Relaxed structures from a DFT study of Co on B's site in free-standing monolayer h-BN

They can include metastable forms and reference structures, such as a clean host or a free molecule. Learned potentials proposed many of the starting structures, and made any amorphous part.

A slab (B80CoN81, net moment 4 μB), relaxed in r2SCAN+rVV10:
162
Lattice="22.4948 0 0 -11.2474 19.4811 0 0 0 16" pbc="T T F"
N -5 10.101 7.139
N -2.5 10.101 7.118
N 0 10.1 7.112
N 2.5 10.101 7.118
N 5 10.101 7.14
B -3.75 10.822 7.121
B -1.25 10.822 7.102
B 1.25 10.822 7.103
B 3.75 10.822 7.122
N -3.75 12.265 7.117
N -1.25 12.265 7.086
N 1.25 12.265 7.088
N 3.75 12.266 7.121
B -2.5 12.987 7.103
B 0 12.987 7.086
B 2.5 12.987 7.106
N -2.5 14.431 7.115
N 0 14.431 7.091
N 2.5 14.431 7.12
B -1.25 15.152 7.108
B 1.25 15.152 7.11
N -1.25 16.595 7.126
N 1.25 16.595 7.129
B 0 17.317 7.132
B 9.998 0.001 7.173
B 12.497 0.001 7.177
N 9.997 1.444 7.186
N 12.498 1.444 7.19
B 8.746 2.165 7.225
B 11.248 2.165 7.184
B 13.749 2.165 7.231
N 8.747 3.608 7.218
N 11.248 3.608 7.185
N 13.748 3.608 7.224
B 9.997 4.329 7.191
B 12.498 4.329 7.194
N 7.498 5.771 7.215
N 9.998 5.772 7.182
N 12.497 5.772 7.184
N 14.997 5.771 7.22
B 6.248 6.492 7.218
B 8.748 6.493 7.187
B 11.248 6.494 7.178
B 13.747 6.493 7.19
B 16.247 6.492 7.224
N -3.751 7.937 7.186
N -1.25 7.937 7.197
N 1.25 7.937 7.196
N 3.751 7.937 7.184
N 6.249 7.935 7.177
N 8.748 7.936 7.177
N 11.247 7.937 7.179
N 13.747 7.936 7.179
N 16.246 7.935 7.18
B -5 8.658 7.165
B -2.5 8.658 7.163
B 0 8.658 7.166
B 2.5 8.658 7.162
B 5 8.658 7.163
B 7.499 8.658 7.173
B 9.998 8.659 7.186
B 12.497 8.659 7.186
B 14.996 8.658 7.175
N 7.5 10.102 7.177
N 9.998 10.102 7.212
N 12.497 10.102 7.212
N 14.995 10.102 7.177
B -6.249 10.822 7.163
B 6.249 10.822 7.164
B 8.749 10.824 7.218
B 11.247 10.824 7.247
B 13.746 10.824 7.217
N -6.248 12.264 7.183
N 6.249 12.264 7.187
B -4.999 12.987 7.162
B 4.999 12.987 7.167
N -4.999 14.43 7.196
N 4.999 14.43 7.203
B -3.749 15.152 7.168
B 3.749 15.152 7.174
N -3.748 16.595 7.2
N 3.748 16.595 7.208
B -2.499 17.317 7.169
B 2.499 17.317 7.175
N -2.498 18.76 7.192
N 0 18.76 7.151
N 2.498 18.76 7.198
B 7.503 0.001 7.267
B 14.992 0.001 7.275
N 7.496 1.444 7.281
N 14.999 1.444 7.289
N 6.248 3.607 7.331
N 16.246 3.607 7.34
B 7.497 4.328 7.251
B 14.998 4.328 7.257
N -2.504 5.78 7.341
N 2.504 5.78 7.338
N 4.999 5.77 7.276
N 17.496 5.77 7.282
B -3.752 6.497 7.266
B -1.251 6.498 7.304
B 1.251 6.498 7.303
B 3.752 6.497 7.261
N 8.75 12.267 7.276
N 11.247 12.266 7.328
N 13.745 12.267 7.273
B -7.497 12.983 7.259
B 7.497 12.983 7.264
N -7.494 14.423 7.335
N 7.494 14.422 7.342
B -6.246 15.148 7.301
B 6.246 15.148 7.309
B -4.994 17.316 7.304
B 4.994 17.316 7.313
N -4.989 18.759 7.34
B 6.247 2.165 7.371
B 16.248 2.165 7.381
B 4.998 4.327 7.369
B 17.497 4.327 7.377
N 0 5.78 7.381
B 9.999 12.989 7.368
B 12.496 12.989 7.366
N -6.242 16.591 7.379
N 6.242 16.591 7.389
N 4.99 18.759 7.35
B 5.02 0 7.501
B 17.475 0 7.511
N 5.001 1.445 7.514
N 17.494 1.445 7.524
N 3.752 3.608 7.514
N 18.743 3.609 7.521
B -2.51 4.347 7.505
B 2.511 4.347 7.5
N 9.998 14.427 7.513
N 12.497 14.428 7.51
B -8.738 15.133 7.497
B 8.738 15.133 7.503
B 0 4.351 7.583
B -7.479 17.305 7.58
B 7.479 17.305 7.588
B 3.749 2.164 7.651
B 18.746 2.164 7.66
N -1.266 3.647 7.672
N 1.266 3.647 7.67
B 11.248 15.152 7.65
N -8.722 16.561 7.666
N 8.722 16.561 7.673
N -7.456 18.754 7.668
N 7.456 18.754 7.677
N 2.512 1.45 7.936
N 19.983 1.45 7.942
N 11.248 16.58 7.936
B -1.273 2.243 8.009
B 1.274 2.243 8.006
B -9.941 17.256 8.004
B 9.942 17.256 8.007
B -8.667 19.463 8.004
B 8.669 19.462 8.01
N 0.001 1.7 8.381
N -9.775 18.63 8.379
N 9.777 18.631 8.382
Co 0.002 0 8.914

A slab (B80CoN81, net moment 2 μB), relaxed in r2SCAN+rVV10:
162
Lattice="22.4948 0 0 -11.2474 19.4811 0 0 0 16" pbc="T T F"
N 3.751 7.94 7.13
N 6.25 7.936 7.131
B 2.5 8.66 7.122
B 5.001 8.659 7.114
B 7.5 8.657 7.136
N -0.002 10.103 7.12
N 2.498 10.103 7.092
N 4.999 10.101 7.095
N 7.499 10.1 7.132
B -1.252 10.824 7.134
B 1.248 10.824 7.099
B 3.748 10.823 7.089
B 6.248 10.821 7.115
N -1.253 12.268 7.128
N 1.247 12.267 7.094
N 3.747 12.266 7.092
N 6.246 12.262 7.131
B -0.003 12.989 7.114
B 2.497 12.988 7.098
B 4.997 12.986 7.122
N -0.004 14.432 7.126
N 2.496 14.431 7.118
B 1.247 15.153 7.131
B 9.997 0.001 7.214
B 12.498 0 7.215
N 9.999 1.443 7.22
N 12.501 1.443 7.232
B 8.749 2.165 7.238
B 11.25 2.164 7.222
N 8.75 3.608 7.22
N 11.251 3.607 7.219
B 7.501 4.329 7.225
B 10.001 4.328 7.207
B 12.502 4.327 7.235
N 5.001 5.774 7.208
N 7.501 5.772 7.185
N 10.001 5.771 7.191
N 12.501 5.77 7.224
B 1.251 6.5 7.237
B 3.754 6.5 7.191
B 6.251 6.494 7.17
B 8.751 6.493 7.174
B 11.251 6.492 7.2
B 13.751 6.491 7.238
N -3.749 7.936 7.23
N -1.251 7.939 7.2
N 1.25 7.94 7.158
N 8.75 7.935 7.156
N 11.25 7.935 7.193
N 13.749 7.934 7.224
N 16.248 7.934 7.239
B -4.999 8.657 7.222
B -2.501 8.659 7.195
B -0.001 8.66 7.156
B 10 8.657 7.176
B 12.499 8.656 7.212
B 14.998 8.656 7.228
N -5 10.101 7.203
N -2.502 10.102 7.162
N 9.999 10.1 7.189
N 12.498 10.1 7.228
N 14.997 10.1 7.228
B -6.25 10.823 7.222
B -3.751 10.824 7.18
B 8.749 10.821 7.174
B 11.248 10.821 7.232
B 13.747 10.822 7.246
N -6.251 12.266 7.241
N -3.752 12.268 7.181
N 8.748 12.263 7.213
B -5.002 12.989 7.224
B -2.503 12.989 7.159
B 7.495 12.98 7.194
N -2.504 14.432 7.174
N 4.995 14.428 7.157
B 6.244 15.147 7.238
B -3.753 15.154 7.225
B -1.253 15.153 7.157
B 3.746 15.151 7.154
N -1.253 16.596 7.176
N 1.247 16.596 7.157
N 3.746 16.594 7.196
B -2.503 17.318 7.219
B -0.002 17.317 7.174
B 2.497 17.317 7.189
N -2.501 18.761 7.233
N -0.001 18.76 7.195
N 2.499 18.759 7.224
B 7.498 0.002 7.285
B 14.996 -0.001 7.289
N 7.498 1.444 7.28
N 15.003 1.442 7.317
B 6.249 2.167 7.331
B 13.753 2.163 7.271
N 6.251 3.609 7.282
N 13.752 3.606 7.271
B 5.002 4.331 7.292
B 15.002 4.326 7.303
N -2.499 5.775 7.336
N 0.001 5.782 7.316
N 2.505 5.784 7.251
N 15.001 5.769 7.273
N 17.5 5.767 7.321
B -3.748 6.494 7.294
B -1.25 6.498 7.281
B 16.251 6.489 7.276
N 11.247 12.263 7.29
N 13.745 12.266 7.289
B -7.5 12.987 7.293
B 9.997 12.984 7.299
B 12.495 12.986 7.34
N -5.003 14.433 7.254
N 7.491 14.419 7.253
B -6.252 15.153 7.332
N -3.753 16.597 7.251
N 6.24 16.588 7.316
B -5.001 17.318 7.329
B 4.994 17.314 7.278
N -4.998 18.762 7.348
N 4.995 18.757 7.333
N 5.001 1.448 7.443
B 16.255 2.161 7.396
N 3.755 3.614 7.401
N 16.252 3.604 7.373
B 2.512 4.35 7.383
B 17.503 4.323 7.398
N -7.5 14.429 7.355
N 9.994 14.423 7.409
B 8.735 15.131 7.389
N -6.252 16.597 7.389
B 5.005 0.005 7.458
N 17.504 1.439 7.506
B 3.753 2.173 7.53
N 1.268 3.648 7.526
N 18.753 3.602 7.507
B -2.499 4.337 7.471
B 0.004 4.348 7.48
N 12.493 14.427 7.451
B 11.241 15.146 7.539
B 13.746 15.145 7.464
N 8.721 16.559 7.532
B -7.497 17.316 7.531
B 7.483 17.303 7.483
B 6.241 19.476 7.469
B 18.76 2.156 7.619
N -1.25 3.632 7.583
N -8.744 16.583 7.594
N 7.475 18.747 7.585
N -7.484 18.762 7.59
B 2.534 0.011 7.828
N 2.512 1.463 7.764
B 1.275 2.238 7.826
N 11.235 16.576 7.773
B 9.944 17.258 7.838
B 12.504 17.284 7.833
N 20.005 1.436 7.852
B -1.244 2.212 7.884
B 8.707 19.45 7.89
N -9.866 18.686 8.139
N 0.038 1.648 8.192
N 9.834 18.623 8.207
Co -0.002 0.004 8.911

A slab (B80CoN81, charge +1, net moment 1 μB), relaxed in HSE06:
162
Lattice="22.4557 0 0 -11.2278 19.4472 0 0 0 16" pbc="T T F"
B 9.982 0.002 7.209
B 12.474 0.002 7.208
N 9.98 1.441 7.207
N 12.476 1.441 7.207
B 8.736 2.163 7.229
B 11.228 2.162 7.199
B 13.72 2.163 7.228
N 8.733 3.602 7.218
N 11.228 3.602 7.192
N 13.723 3.602 7.217
B 7.489 4.324 7.239
B 9.982 4.323 7.195
B 12.474 4.323 7.195
B 14.967 4.324 7.238
N 7.486 5.762 7.217
N 9.981 5.762 7.187
N 12.475 5.762 7.187
N 14.97 5.762 7.216
B 6.241 6.483 7.227
B 8.735 6.483 7.194
B 11.228 6.482 7.183
B 13.721 6.482 7.194
B 16.215 6.483 7.227
N -3.744 7.923 7.228
N -1.248 7.922 7.248
N 1.248 7.922 7.248
N 3.744 7.923 7.228
N 6.239 7.922 7.205
N 8.733 7.922 7.19
N 11.228 7.922 7.186
N 13.723 7.922 7.191
N 16.217 7.922 7.205
B -4.992 8.644 7.207
B -2.497 8.645 7.221
B 0 8.645 7.229
B 2.497 8.645 7.221
B 4.993 8.644 7.206
B 7.487 8.642 7.197
B 9.981 8.641 7.194
B 12.475 8.641 7.194
B 14.969 8.642 7.197
N -4.991 10.083 7.196
N -2.496 10.083 7.194
N 0 10.083 7.195
N 2.496 10.083 7.194
N 4.991 10.083 7.195
N 7.486 10.083 7.204
N 9.981 10.083 7.216
N 12.475 10.083 7.216
N 14.97 10.083 7.205
B -6.238 10.801 7.207
B -3.743 10.803 7.192
B -1.248 10.804 7.187
B 1.248 10.804 7.186
B 3.744 10.803 7.192
B 6.239 10.801 7.206
B 8.734 10.8 7.227
B 11.228 10.799 7.238
B 13.722 10.8 7.227
N -6.238 12.243 7.227
N -3.744 12.244 7.194
N -1.248 12.244 7.177
N 1.248 12.244 7.177
N 3.744 12.244 7.193
N 6.239 12.243 7.227
B -4.99 12.962 7.221
B -2.495 12.964 7.187
B 0 12.965 7.175
B 2.495 12.964 7.186
B 4.99 12.962 7.22
N -4.991 14.405 7.247
N -2.496 14.406 7.195
N 0 14.406 7.177
N 2.496 14.406 7.195
N 4.991 14.405 7.248
B -3.741 15.125 7.228
B -1.247 15.126 7.187
B 1.247 15.126 7.187
B 3.741 15.125 7.229
N -3.743 16.567 7.248
N -1.248 16.567 7.195
N 1.248 16.567 7.195
N 3.743 16.567 7.248
B -2.493 17.287 7.222
B 0 17.287 7.194
B 2.493 17.287 7.222
N -2.495 18.728 7.229
N 0 18.728 7.198
N 2.495 18.728 7.229
B 7.492 0.002 7.274
B 14.964 0.002 7.273
N 7.485 1.442 7.272
N 14.971 1.442 7.271
B 6.245 2.165 7.325
B 16.211 2.165 7.323
N 6.239 3.602 7.295
N 16.217 3.602 7.293
B 4.998 4.326 7.324
B 17.458 4.325 7.323
N -2.498 5.765 7.33
N 2.498 5.765 7.331
N 4.992 5.761 7.271
N 17.464 5.761 7.27
B -1.25 6.488 7.313
B 1.251 6.488 7.313
B 3.748 6.487 7.273
B 18.708 6.487 7.273
N 8.734 12.243 7.27
N 11.228 12.243 7.294
N 13.722 12.243 7.271
B 7.484 12.958 7.273
B 9.981 12.956 7.324
B 12.475 12.956 7.324
B 14.972 12.958 7.273
N -7.484 14.401 7.329
N 7.484 14.401 7.33
B -6.234 15.12 7.312
B 6.234 15.12 7.312
B -4.984 17.286 7.312
B 4.984 17.286 7.312
N -4.987 18.728 7.33
N 4.987 18.728 7.33
B 5.009 0.004 7.426
B 17.447 0.004 7.424
N 4.992 1.443 7.42
N 17.464 1.442 7.418
N 3.746 3.602 7.42
N 18.71 3.602 7.418
B 2.509 4.336 7.427
B 19.947 4.336 7.425
N 0 5.764 7.365
N 9.981 14.402 7.42
N 12.475 14.402 7.42
B 8.727 15.106 7.426
B 13.729 15.106 7.426
N -6.236 16.565 7.363
N 6.236 16.565 7.364
B 3.757 2.169 7.499
B 18.699 2.169 7.497
N -1.254 3.618 7.541
N 1.254 3.618 7.542
B 0 4.34 7.489
B 11.228 15.108 7.5
N -8.722 16.552 7.541
N 8.722 16.552 7.542
B -7.47 17.277 7.488
B 7.47 17.277 7.488
N -7.468 18.724 7.541
N 7.468 18.724 7.54
B 2.549 0.008 7.743
B 19.907 0.007 7.742
N 2.502 1.445 7.684
N 19.954 1.444 7.682
B 1.282 2.205 7.744
B 21.175 2.204 7.743
N 11.228 16.557 7.685
B 9.96 17.235 7.744
B 12.496 17.235 7.744
N 0 1.6 8.072
N -9.844 18.648 8.07
N 9.844 18.648 8.07
Co 0 -0.001 8.825

A slab (B80CoN81, charge +1, net moment 3 μB), relaxed in HSE06:
162
Lattice="22.4557 0 0 -11.2278 19.4472 0 0 0 16" pbc="T T F"
N 13.721 7.922 7.139
N 16.216 7.923 7.139
B 14.968 8.641 7.134
B 17.462 8.645 7.139
N -4.99 10.084 7.128
N -2.494 10.085 7.141
N 14.969 10.082 7.138
B -3.742 10.804 7.133
B -1.246 10.806 7.15
B 16.218 10.8 7.139
N -3.741 12.245 7.142
N -1.245 12.246 7.147
B 9.982 0.002 7.221
B 12.474 0.002 7.219
N 9.978 1.441 7.221
N 12.474 1.442 7.212
B 8.732 2.162 7.248
B 11.226 2.162 7.205
B 13.719 2.164 7.225
N 8.73 3.601 7.235
N 11.225 3.601 7.191
N 13.721 3.602 7.199
B 9.978 4.321 7.2
B 12.472 4.322 7.18
B 14.964 4.324 7.207
N 7.483 5.76 7.233
N 9.978 5.761 7.184
N 12.473 5.761 7.16
N 14.968 5.762 7.17
N 17.462 5.764 7.214
B 6.238 6.481 7.245
B 8.732 6.481 7.198
B 11.225 6.481 7.164
B 13.719 6.482 7.152
B 16.213 6.484 7.17
B 18.705 6.492 7.214
N -3.745 7.927 7.163
N -1.248 7.926 7.206
N 1.249 7.925 7.236
N 3.744 7.923 7.235
N 6.237 7.921 7.216
N 8.732 7.921 7.188
N 11.226 7.921 7.159
B -2.497 8.647 7.166
B 0.001 8.648 7.201
B 2.498 8.646 7.218
B 4.992 8.643 7.216
B 7.485 8.64 7.201
B 9.979 8.639 7.177
B 12.473 8.64 7.151
N 0.002 10.085 7.168
N 2.497 10.085 7.191
N 4.992 10.083 7.204
N 7.486 10.082 7.207
N 9.98 10.081 7.196
N 12.474 10.081 7.168
B 1.25 10.806 7.175
B 3.745 10.805 7.198
B 6.239 10.801 7.214
B 8.733 10.799 7.22
B 11.227 10.797 7.204
B 13.722 10.798 7.169
N -6.236 12.24 7.164
N 1.251 12.246 7.171
N 3.746 12.246 7.204
N 6.24 12.244 7.24
N 13.723 12.241 7.214
B -4.987 12.961 7.168
B -2.493 12.965 7.151
B 0.003 12.966 7.162
B 2.498 12.966 7.192
B 4.992 12.963 7.236
B 14.975 12.952 7.215
N -4.988 14.403 7.209
N -2.493 14.406 7.171
N 0.003 14.407 7.172
N 2.499 14.408 7.206
B -3.738 15.124 7.205
B -1.245 15.127 7.178
B 1.25 15.127 7.194
B 3.744 15.126 7.248
N -3.74 16.566 7.24
N -1.246 16.568 7.195
N 1.25 16.568 7.207
B -2.491 17.287 7.223
B 0.002 17.288 7.202
B 2.495 17.289 7.239
N -2.494 18.728 7.24
N 0.001 18.728 7.209
N 2.496 18.729 7.244
B 7.492 0.001 7.292
B 14.964 0.004 7.288
N 7.482 1.441 7.298
N 14.97 1.443 7.272
B 16.21 2.168 7.315
N 6.235 3.6 7.328
N 16.215 3.603 7.265
B 7.485 4.322 7.262
B 17.456 4.328 7.284
N -2.502 5.774 7.282
N 2.497 5.767 7.343
N 4.989 5.759 7.294
B -1.252 6.493 7.277
B 1.251 6.492 7.309
B 3.747 6.487 7.288
N 8.735 12.242 7.268
N 11.228 12.241 7.262
B 7.486 12.957 7.284
B 9.982 12.954 7.311
B 12.477 12.953 7.282
N -7.478 14.393 7.283
N 4.994 14.407 7.269
B -6.23 15.116 7.28
B 6.237 15.12 7.337
N 3.746 16.569 7.271
B -4.981 17.284 7.312
B 4.985 17.288 7.339
N -4.985 18.726 7.347
N 17.463 1.446 7.423
B 6.239 2.163 7.36
N 18.707 3.607 7.39
B 4.992 4.322 7.358
B 19.941 4.349 7.395
N -0.001 5.77 7.353
N 7.487 14.401 7.351
N 9.984 14.4 7.42
N 12.477 14.397 7.389
B 8.73 15.103 7.448
B 13.737 15.095 7.396
N -6.231 16.561 7.355
N 6.241 16.568 7.393
N 4.987 18.73 7.355
B 5.01 0.001 7.458
B 17.445 0.009 7.45
N 4.986 1.44 7.464
B 18.699 2.175 7.496
N -1.267 3.639 7.543
N 3.74 3.599 7.462
B -0.004 4.349 7.498
B 2.506 4.339 7.455
B 11.233 15.106 7.494
N -8.71 16.53 7.543
B -7.464 17.27 7.5
B 7.472 17.279 7.523
B 3.745 2.162 7.556
N 1.252 3.625 7.576
N 8.726 16.55 7.575
N -7.463 18.719 7.578
N 7.469 18.729 7.576
N 19.953 1.456 7.708
N 11.237 16.551 7.706
B 19.902 0.019 7.782
N 2.489 1.437 7.762
B -1.287 2.24 7.787
B 1.267 2.218 7.813
B -9.932 17.212 7.787
B 9.968 17.225 7.781
B -8.675 19.436 7.813
N -0.029 1.624 8.136
N -9.837 18.61 8.134
N 9.813 18.629 8.164
Co 0.036 0.021 8.872

A slab (B80CoN81, charge +1, net moment 5 μB), relaxed in HSE06:
162
Lattice="22.4557 0 0 -11.2278 19.4472 0 0 0 16" pbc="T T F"
B 11.228 6.482 7.15
N 13.722 7.922 7.147
B 14.969 8.642 7.148
N -4.991 10.083 7.141
N -2.496 10.083 7.143
B -3.743 10.803 7.14
B -1.248 10.804 7.14
B 1.248 10.804 7.145
N -3.743 12.244 7.143
N -1.248 12.244 7.133
N 1.248 12.244 7.137
B -2.495 12.964 7.14
B 0 12.965 7.134
B 2.495 12.964 7.146
N -2.495 14.406 7.149
N 0 14.406 7.136
B -1.247 15.126 7.143
B 1.247 15.126 7.145
B 0 17.287 7.148
B 7.495 0.003 7.233
B 9.983 0.002 7.164
B 12.473 0.002 7.162
B 14.961 0.003 7.229
N 7.486 1.442 7.233
N 9.98 1.442 7.165
N 12.475 1.442 7.162
N 14.97 1.442 7.226
B 8.736 2.164 7.19
B 11.228 2.163 7.157
B 13.72 2.164 7.184
N 8.733 3.602 7.182
N 11.228 3.602 7.155
N 13.722 3.602 7.175
N 16.216 3.602 7.25
B 7.489 4.324 7.205
B 9.982 4.323 7.161
B 12.474 4.323 7.157
B 14.966 4.324 7.194
N 4.992 5.762 7.235
N 7.486 5.762 7.184
N 9.981 5.762 7.156
N 12.475 5.762 7.15
N 14.969 5.762 7.171
N 17.464 5.762 7.221
B 3.75 6.489 7.235
B 6.242 6.483 7.192
B 8.735 6.483 7.163
B 13.721 6.483 7.153
B 16.214 6.483 7.178
B 18.706 6.489 7.223
N -3.745 7.924 7.174
N -1.248 7.923 7.201
N 1.248 7.923 7.206
N 3.745 7.924 7.187
N 6.239 7.922 7.168
N 8.734 7.922 7.158
N 11.228 7.922 7.152
N 16.217 7.922 7.153
B -2.497 8.646 7.17
B 0 8.646 7.184
B 2.498 8.646 7.179
B 4.993 8.644 7.167
B 7.487 8.642 7.161
B 9.981 8.641 7.159
B 12.475 8.641 7.153
B 17.462 8.644 7.153
N 0 10.083 7.151
N 2.496 10.083 7.152
N 4.991 10.083 7.155
N 7.486 10.083 7.166
N 9.981 10.083 7.177
N 12.475 10.083 7.171
N 14.969 10.083 7.153
B 3.744 10.803 7.151
B 6.238 10.8 7.165
B 8.734 10.8 7.186
B 11.228 10.799 7.195
B 13.722 10.8 7.178
B 16.217 10.801 7.152
N -6.237 12.242 7.173
N 3.743 12.244 7.153
N 6.237 12.242 7.185
N 8.734 12.243 7.228
N 11.228 12.242 7.25
N 13.722 12.243 7.22
B -4.989 12.961 7.169
B 4.989 12.961 7.179
B 7.483 12.955 7.23
B 14.973 12.955 7.221
N -4.99 14.404 7.199
N 2.496 14.406 7.154
N 4.99 14.404 7.206
B -3.74 15.124 7.182
B 3.74 15.124 7.187
N -3.742 16.567 7.204
N -1.247 16.567 7.15
N 1.248 16.567 7.15
N 3.742 16.567 7.205
B -2.492 17.287 7.177
B 2.492 17.287 7.177
N -2.492 18.728 7.184
N 0 18.728 7.152
N 2.493 18.728 7.182
B 6.245 2.165 7.292
B 16.211 2.166 7.282
N 6.239 3.602 7.262
B 4.998 4.325 7.293
B 17.458 4.325 7.28
N -2.5 5.77 7.286
N 0 5.767 7.332
N 2.501 5.77 7.295
B -1.252 6.491 7.271
B 1.252 6.491 7.276
B 9.981 12.956 7.282
B 12.475 12.956 7.279
N -7.481 14.397 7.284
N 7.481 14.397 7.29
B -6.233 15.118 7.269
B 6.233 15.118 7.274
N -6.234 16.564 7.33
N 6.234 16.564 7.332
B -4.981 17.286 7.274
B 4.981 17.286 7.274
N -4.981 18.728 7.293
N 4.981 18.728 7.289
B 5.018 0.004 7.403
B 17.438 0.005 7.397
N 4.993 1.443 7.397
N 17.463 1.443 7.387
N 3.746 3.602 7.397
N 18.709 3.603 7.386
B 2.513 4.343 7.404
B 19.943 4.343 7.395
N 9.981 14.402 7.386
N 12.475 14.401 7.384
B 8.723 15.099 7.397
B 13.733 15.099 7.393
B 3.754 2.167 7.492
B 18.701 2.168 7.481
N -1.262 3.63 7.535
N 1.262 3.629 7.54
B 0 4.346 7.477
B 11.228 15.112 7.48
N -8.716 16.539 7.533
N 8.716 16.54 7.533
B -7.464 17.274 7.475
B 7.465 17.274 7.474
N -7.454 18.725 7.539
N 7.454 18.726 7.534
N 2.502 1.444 7.714
N 19.953 1.445 7.705
N 11.228 16.558 7.704
B 19.887 -0.002 7.771
B -1.282 2.227 7.775
B 1.282 2.226 7.779
B -9.94 17.223 7.774
B 9.942 17.223 7.77
B -8.659 19.444 7.779
N -0.001 1.626 8.12
N -9.819 18.632 8.121
N 9.821 18.635 8.112
Co 0 0 8.867

A slab (B80CoN81), relaxed in HSE06:
162
Lattice="22.4557 0 0 -11.2278 19.4472 0 0 0 16" pbc="T T F"
B 9.98 0 7.223
B 12.475 0 7.224
N 9.98 1.441 7.229
N 12.476 1.441 7.23
B 11.228 2.161 7.223
N 8.732 3.601 7.25
N 11.228 3.601 7.219
B 9.98 4.321 7.225
B 12.476 4.321 7.226
N 7.485 5.762 7.247
N 9.98 5.762 7.215
N 12.476 5.762 7.216
B 8.732 6.482 7.222
B 11.228 6.482 7.212
B 13.723 6.482 7.226
N -3.743 7.923 7.243
N 3.743 7.923 7.237
N 6.238 7.922 7.223
N 8.733 7.923 7.215
N 11.228 7.923 7.214
N 13.723 7.923 7.219
N 16.218 7.922 7.23
B -4.99 8.643 7.224
B -2.495 8.643 7.226
B 0 8.643 7.227
B 2.495 8.643 7.222
B 4.991 8.643 7.217
B 7.485 8.643 7.217
B 9.98 8.644 7.222
B 12.475 8.644 7.224
B 14.97 8.643 7.223
N -4.99 10.083 7.206
N -2.495 10.083 7.19
N 0 10.083 7.183
N 2.495 10.083 7.185
N 4.991 10.083 7.199
N 7.486 10.084 7.223
N 9.981 10.084 7.246
N 12.475 10.084 7.248
N 14.97 10.084 7.228
B -6.238 10.804 7.223
B -3.743 10.804 7.192
B -1.248 10.804 7.175
B 1.248 10.804 7.173
B 3.743 10.804 7.187
B 6.238 10.804 7.217
N -6.238 12.244 7.242
N -3.743 12.244 7.189
N -1.248 12.244 7.16
N 1.248 12.244 7.159
N 3.743 12.244 7.185
N 6.238 12.244 7.237
B -4.99 12.964 7.226
B -2.495 12.965 7.175
B 0 12.965 7.157
B 2.495 12.965 7.173
B 4.99 12.964 7.222
N -2.495 14.405 7.184
N 0 14.405 7.16
N 2.495 14.405 7.183
B -3.742 15.126 7.228
B -1.248 15.126 7.175
B 1.248 15.126 7.175
B 3.742 15.125 7.227
N -1.248 16.566 7.189
N 1.248 16.566 7.189
B -2.495 17.287 7.226
B 0 17.287 7.192
B 2.495 17.287 7.226
N -2.494 18.727 7.242
N 0 18.727 7.206
N 2.494 18.727 7.243
B 7.487 0 7.3
B 14.969 0 7.301
N 7.484 1.441 7.306
N 14.971 1.441 7.307
B 8.732 2.161 7.259
B 13.724 2.161 7.26
N 6.238 3.601 7.341
N 13.724 3.601 7.251
N 16.218 3.601 7.344
B 7.484 4.321 7.276
B 14.971 4.321 7.279
N 4.99 5.761 7.302
N 14.971 5.762 7.251
N 17.466 5.761 7.307
B -3.744 6.484 7.3
B -1.248 6.485 7.331
B 1.248 6.485 7.328
B 3.744 6.484 7.295
B 6.237 6.481 7.255
B 16.219 6.481 7.26
N -1.248 7.923 7.253
N 1.248 7.923 7.25
B 8.733 10.805 7.254
B 11.228 10.805 7.274
B 13.722 10.805 7.257
N 8.734 12.245 7.301
N 11.228 12.245 7.339
N 13.722 12.245 7.304
B -7.484 12.963 7.298
B 7.485 12.963 7.295
N -4.99 14.405 7.253
N 4.99 14.405 7.251
B -6.236 15.124 7.331
B 6.236 15.124 7.329
N -3.742 16.566 7.253
N 3.742 16.566 7.253
B -4.988 17.286 7.331
B 4.988 17.286 7.331
B 6.237 2.161 7.372
B 16.219 2.161 7.374
B 4.99 4.321 7.37
B 17.466 4.321 7.374
N -2.497 5.766 7.358
N 0 5.767 7.385
N 2.497 5.766 7.354
B 9.981 12.966 7.369
B 12.475 12.966 7.37
N -7.483 14.402 7.357
N 7.483 14.402 7.355
N -6.233 16.564 7.387
N 6.233 16.564 7.387
N -4.986 18.727 7.358
N 4.986 18.726 7.359
B 5 0 7.471
B 17.456 0 7.472
N 4.992 1.441 7.478
N 17.464 1.441 7.48
N 3.744 3.602 7.476
N 18.712 3.602 7.479
B -2.5 4.33 7.47
B 0 4.332 7.523
B 2.5 4.33 7.468
N 9.98 14.403 7.476
N 12.475 14.403 7.476
B -8.728 15.117 7.469
B 8.728 15.117 7.469
B -7.476 17.281 7.525
B 7.475 17.281 7.526
B 3.744 2.161 7.573
B 18.712 2.161 7.576
N -1.254 3.621 7.586
N 1.254 3.621 7.584
B 11.228 15.124 7.573
N -8.719 16.551 7.586
N 8.719 16.55 7.587
N -7.465 18.723 7.587
N 7.465 18.723 7.588
N 2.504 1.445 7.772
N 19.952 1.445 7.774
B -1.26 2.196 7.816
B 1.26 2.196 7.814
N 11.228 16.556 7.773
B -9.956 17.258 7.816
B 9.956 17.258 7.818
B -8.696 19.441 7.816
B 8.696 19.44 7.819
N 0 1.578 8.089
N -9.861 18.658 8.092
N 9.861 18.658 8.095
Co 0.001 0.001 8.843
